Simulation summary

According to AM05, iron chromite (Fd-3m) (remark: doubtful) has a density of states N(E) averaged over approximately E_F ± 0.4 eV of 0.469 states/eV per atom and a spin polarization near the Fermi level of 84.91 %.